We ran PBE0-D3(BJ) on the gas-phase reaction Mg(SiMe3)2 → Mg(SiMe3) + SiMe3 (remark: not checked against measurements) and found that its bond dissociation enthalpy at 298 K is 208.5 kJ mol⁻¹ and its reaction entropy at 298 K and 1 bar is 167 J/(mol K).
When an isolated pair of neutral Mo and Ag atoms (lowest electronic state found, relative to the separate atoms) is calculated with scalar-relativistic PBE0 (remark: not checked against measurements), the interaction potential at an internuclear distance of 0.7 Å is 959.7 eV, the interaction potential at an internuclear distance of 0.8 Å is 560.0 eV, the interaction potential at an internuclear distance of 0.9 Å is 333.7 eV, the interaction potential at an internuclear distance of 1 Å is 205.3 eV, the interaction potential at an internuclear distance of 1.1 Å is 129.8 eV and the interaction potential at an internuclear distance of 1.2 Å is 83.79 eV.
We ran PBE0-D3(BJ) on the gas-phase reaction HfCl4 + HF → HfFCl3 + HCl and found that its magnitude of the imaginary frequency at the transition state is 442 cm-1, its dTS(F-H), breaking bond is 1.198 Å, its dTS(Hf-Cl), breaking bond is 2.637 Å, its forming Cl-H bond length in the transition state is 1.503 Å and its forming Hf-F bond length in the transition state is 2.079 Å.
When Cl_i in amorphous InGaZnO4 with a low mass density of 5.24 g/cm³ (relative to ½Cl2 with EF at the conduction band minimum, for a site whose q = -1 configuration is chloride, Cl bridging Zn at 2.47 Å and In at 2.68 Å) is calculated with HSE06 (relaxed in HSE06) (remark: a learned potential made the glass; not checked against measurements; one site in one model), the formation energy of the defect in the -1 charge state is -1.32 eV.
We ran r2SCAN with semicore states on an O atom (bonded to 1 In, 1 Ga and 2 Zn at 1.90 to 2.19 Å) in amorphous indium gallium zinc oxide with an atomic ratio of In:Ga:Zn = 4:2:3 (sample 1, generated by quenching, no defect introduced) (remark: such values missed their lab check; a learned potential made the glass) and found that its ¹⁷O QCC (C_Q) is 2.71 MHz.
We ran r2SCAN on r2SCAN+rVV10 geometries on a C atom (bonded to 3 H and C; one of 3 alike) of intact adsorbed tBuNH2 on clean (110) surface of RuAl (areal coverage of 1.00 per square nanometer) and found that its Q_Bader of C (ground state) is -0.01 e, its final-state partial charge on C from Bader analysis, including the charge of the core hole is -1.11 e, its Bader electron gain ΔN of the adsorbate in response to core ionization (overestimates the transferred charge) is 0.37 and its spread of the C 1s initial-state shifts across like atoms (highest minus lowest) is 0.25 eV.
When hcp Ru(0001) with one adsorbed Ru atom per cell (simulation cell covering 101 Å² of surface) is calculated with r2SCAN + Boltzmann transport (remark: this method missed its lab check), the 1 - p (0 for a specular surface) is 0.510, the slope of film resistivity versus inverse thickness per surface, thick-film limit is 3.65 μΩ cm nm, the diffuse scattering cross section per defect is 48.1 Å² and the defect contribution to resistivity times film thickness, relative to the clean surface and normalized to 1 defect/nm² is 3.44 μΩ cm nm.
We ran optB88-vdW//r2SCAN+rVV10 on the reaction O-H* + Hf(NMe2)4 → O-Hf(NMe2)3* + HNMe2 (Hf(NMe2)4 = tetrakis(dimethylamido)hafnium) at a full inhibitor layer of 3-hexyne (bound by hexyne + H* → C6H11*; 2.7 per nm²), less one molecule per cell, on amorphous TiO2 film surface with an areal OH density of 4.1/nm² (1.46 nm² supercell) (remark: not checked against measurements; one patch of a glass that a learned potential made; the top may be a constrained point on the way into the layer) and found that its apparent activation energy relative to the separated reactants is -0.68 eV and its transition-state destabilization by the inhibitor (positive if raised), inhibited minus uninhibited surface at their respective best sites is 1.49 eV.
We ran ωB97X-D3(BJ) on gaseous MoF4(OH) (name: tetrafluoro(hydroxo)molybdenum) and found that its Hirshfeld atomic charge of Mo is 1.04 e, its lowest net atomic charge on F from Hirshfeld population analysis is -0.29 e, its most positive stockholder (Hirshfeld) charge of any F atom is -0.20 e, its q_Hirshfeld(OH) is -0.10 e, its Hirshfeld spin on Mo is 0.80 and its lowest Hirshfeld spin population (Nα − Nβ) on one F atom is 0.01.
When the elementary step SiHI2* + * → SiI2* + H* on C54-TiSi2(111) with Si termination is calculated with rev-vdW-DF2 (remark: this method missed its lab check), the ETS − EIS, with the adsorbed reactant as initial state is 0.31 eV.
When the reaction Si-O + NH3 → Si-NH2 + H-O of one molecule with one Si-O bond in carbon-doped oxide (SiCOH) with one CH3 for every three Si (amorphous Si30C10O55H30 model) (on average for 3 bonds taken as representative) is calculated with PBE0-D3(BJ) on r2SCAN+rVV10 geometries (remark: barely checked against measurements; the glass is a bond-switching model; probably about 0.2 eV too low, to judge by coupled cluster on molecules), the reaction barrier measured from the free molecule and the empty glass is 1.69 eV and the transition-state energy above the molecule's lowest state beside the bond is 1.48 eV.
When the aqueous oxidation of the Si-Si bond of SiH2(OH)-SiH2OH (a cluster model of silicon) by H2O2 (3 further explicit waters, etchant at 1 mol/L, multistep oxidation) is calculated with r2SCAN-D4/SMD//B3LYP-D4 (remark: this method missed its lab check), the effective activation Gibbs energy at 25 °C (maximum rise above the lowest preceding minimum, reactants included) is 67.5 kJ mol⁻¹ and the log10(k_Eyring/s⁻¹) per bond at 25 °C with 1 mol/L etchant is 1.0.
We ran transition-state theory on optB88-vdW//r2SCAN+rVV10 on the reaction PH3 → PH2* + H* on p(2×2) asymmetric-dimer structure of clean Si(100) (supercell area 1.18 nm², p_gas = 10 Pa) (remark: r2SCAN+rVV10 missed its lab check on sticking probabilities; a lower path may exist) and found that its Arrhenius activation energy Ea with the adsorbed state as initial state, T = 250 °C is 0.34 eV, its log10 of the rate constant from the adsorbed state in s⁻¹ at 250 °C is 9.1, its log10(k_rev/s⁻¹) at 250 °C is 1.4 and its lg(rf / s⁻¹) per site, reverse reaction excluded, T = 250 °C is 4.6.
When the transformation of surface-bound Cp into surface-bound CHCHCHCHCH on Rh(111) is calculated with harmonic transition-state theory on rev-vdW-DF2 (remark: this method missed its lab check on barriers), the log10 kf(200 °C) in s⁻¹ is 1.6, the log10 kf(300 °C) in s⁻¹ is 3.6, the log10 kf(400 °C) in s⁻¹ is 5.0 and the 300 °C reverse rate constant, log10(k/s⁻¹) is 6.3.
We ran r2SCAN+rVV10 on the reaction Cl* + H* → HCl(g) (recombinative desorption) at the two atoms of one dimer (Ge-Cl and Ge-H) on chlorine-passivated (2×1) reconstruction of the silicon (001) surface, outside the reaction site (2.36 nm² surface cell) and found that its ZPE contribution to the activation energy is -0.07 eV and its zero-point correction to ΔE_rxn, to the separated products is -0.07 eV.
We ran DFT-LDA on the Ruddlesden-Popper phase Ca3Hf2O7 ((001) film at -2% biaxial strain, space group Cmc21, the ideal Ruddlesden-Popper cell's axes a ≤ b, single domain at 0 K and fixed strain) (remark: not checked against measurements) and found that its large-signal εr (E ⊥ film plane, ±1 MV/cm) is 26.1, its field-induced polarization perpendicular to the film at 1 MV/cm is 2.22 μC/cm² and its energy-storage density W at 1 MV/cm normal to the film is 1.10 J/cm³.
We ran DD-RSH-CAM on Na on Ge's site in α-quartz GeO2 (P3121) (remark: this charge state isn't settled) and found that its d_min(Na–O), q = -3 is 2.17 Å and its Δr(Na) from the lattice site, q = -3 is 0.31 Å.
We ran r2SCAN on r2SCAN+rVV10 geometries on the reaction Si-C + H2 → Si-H + H-C of one molecule with one Si-C bond in organosilicate glass (SiCOH) with CH2 as a quarter of its bridges (modelled as Si32C16O48H32) (at one 1.87 Å bond picked as typical, with the attacked Si bonded to 1 O and 3 C, and the leaving C to 2 H and 2 Si at angles of 109°, 110° and 116° to the bond) (remark: barely checked against measurements; the glass is a bond-switching model; other bonds change too; probably about 0.2 eV too low, to judge by coupled cluster on molecules) and found that its reaction barrier measured from the free molecule and the empty glass is 3.15 eV and its transition-state energy above the molecule's lowest state beside the bond is 3.15 eV.
We ran r2SCAN + one-dimensional multiphonon theory with HSE06 coupling on a Sn(Ga)-Vac(Ga) pair in wurtzite GaN (P6_3mc) (total spin moment of 3 μB in the +1 charge state and 2 μB in the 0 charge state) (remark: the spin is unsure; depends on where the coupling is taken; such values missed their lab check badly, and real capture can be far faster) and found that its σp(T = 300 K) for direct multiphonon capture of a hole at a defect of charge 0 is 7.1e-15 cm².
When the transition state of the gas-phase reaction MoH2Cp2 + cyclo[OSiH2OSiH2OSiH2] → MoH(OSiH2OSiH2OSiH3)Cp2 (singlet path; second reactant: a molecular model of a siloxane ring of three Si; surface modeled: silica) is calculated with ωB97X-D3(BJ), the length of the forming Si–H bond is 1.59 Å and the Si–H Mayer bond order (forming bond) is 0.69.
We ran r2SCAN+rVV10//rev-vdW-DF2 on AlCl* + H* → Al* + HCl* on the Al-terminated Al3Ti(110) surface (remark: the same calculation in rev-vdW-DF2 missed its lab check) and found that its reaction barrier referenced to the separately adsorbed reactants is 2.16 eV.
When Gd-doped wurtzite GaN with Gd on 33.3% of cation sites ((0001) film, εxx = εyy = -3%, single SQS cell (Ga32Gd16N48), single ferroelectric domain) is calculated with r2SCAN+rVV10 (remark: this method missed its lab check), the effective piezoelectric coefficient d33,f of a clamped film along the film normal is 2.52 pm/V.
We ran DFT-LDA on wurtzite GaN with In on 8.33% of the cation sites (stress-free, one quasi-random Ga44In4N48 cell, uniform polarization reversal through the layered hexagonal structure) (remark: not checked against measurements) and found that its polarization switching barrier is 471.0 meV per formula unit, its ΔE(reversed − initial), same dopant site occupancy is 0.0 meV per formula unit and its half the switched polarization along c is 133.8 μC/cm².
We ran optB88-vdW//rev-vdW-DF2 on the reaction Sc(CH3NC(CH3)NCH2)Cp2* → ScCp2* + CH3NC(CH3)NCH2* on Al/Sc-terminated Al3Sc(111) (remark: the same calculation in rev-vdW-DF2 missed its lab check; the barrier may be far too high, as the path may not begin at the reactant's lowest pose) and found that its ETS − EIS, with the adsorbed reactant as initial state is 0.50 eV.